CsIn5S8 (C2/m, #12) | r²SCAN+rVV10 | net moment 0.00 μB per atom
Sc2O2Se (P-3m1), temperature: 300 | hybrid DFT (HSE06) | lattice thermal conductivity in its best direction at 300 K by the Boltzmann equation in HSE06 12.36 W/(m K) | mean lattice thermal conductivity with one isotope of each element at 300 K by the Boltzmann equation in HSE06 12.06 W/(m K) | share of the heat-carrying phonons' scattering that is by four-phonon collisions at 300 K by the Boltzmann equation in HSE06 4.8 % | free path beyond which half of the heat is carried at 300 K by the Boltzmann equation in HSE06 27.5 nm | lattice thermal conductivity along a at 300 K by the Boltzmann equation in HSE06 12.36 W/(m K) | lattice thermal conductivity along b at 300 K by the Boltzmann equation in HSE06 12.36 W/(m K)
Mg3CdS4 (Pmn21, #31), temperature: 300 | Boltzmann equation in the hybrid HSE06 | mean lattice thermal conductivity in HSE06 at 300 K 9.3 W/(m K) | lattice thermal conductivity in its worst direction at 300 K by the Boltzmann equation in HSE06 8.26 W/(m K) | ratio of the best direction's lattice thermal conductivity to the worst's at 300 K by the Boltzmann equation in HSE06 1.20 | mean width of the phonons, as a share of their frequency, at 300 K by the Boltzmann equation in HSE06 1.00 % | share of the lattice thermal conductivity that is tunnelling between modes at 300 K by the Boltzmann equation in HSE06 2.00 %
Hf9Mo4Co (P63/mmc), (10-12) surface, no spin | DFT (r2SCAN) | surface energy 2.30 J/m²
SrV2O5 (Pmmn, #59) | r²SCAN with the gap of HSE06, with independent particles | film's extinction coefficient k at 193 nm 0.14 | film's refractive index n at 193 nm 2.54
Ta2Pd3Se8(110) surface (Pbam, #55) | DFT (r2SCAN) | surface energy 0.15 J/m²
CdInAsS (Pca21) | r²SCANh | energy of formation -0.61 eV per atom
Tl2ZnSnS4 (I-42m, #121) | DFT (r2SCAN) | electronic permittivity 7.29